DFT results

Crystal, Space group, Case, Method, Result
GeHf₂O₆, "C222, #21", -, mBJ, calculated band-gap energy 7.35 eV
ordered Ge₀.₄Si₀.₆C, "P3m1, #156", +3% (0001) biaxial strain, PBE, V/N 11.8 A^3/atom